Within HSEsol, Ag7CuMg16Ga8Te32 (space group I-42m, #121) is found to have a calculated E_gap of 2.09 eV.